## InGaZnO4 (amorphous), O atom (bonded to 1 In, 1 Ga and 1 Zn; 2.54 Å from the defect) at an O vacancy (charge 0; the missing O was bonded to 1 Ga and 2 Zn; nearest metals Zn at 1.6 Å, Ga at 1.7 Å, Zn at 1.8 Å, Zn at 2.7 Å and Zn at 3.3 Å)
LAK on r2SCAN geometries results
remark: such values missed their lab check; a learned potential made the glass
quadrupole coupling C_Q of ¹⁷O: 4.07 MHz